Simulation summary

DFT-HSE06 run on BaCaPtO3 (C2/m) finished: calculated minimum vertical band gap = 2.173 eV
BEEF-vdW run on Hf2Se (No. 194) finished: cell volume per atom = 21.1 Å³/atom
vdW-DF3-opt1 run on AlAuSiSe4 (No. 82) finished: cell volume per atom = 23.6 Å³/atom
DFT-HSE06 run on TiWVC3 (P3m1), +1% biaxial strain in the (10-10) plane finished: calculated bandgap = 0.00 eV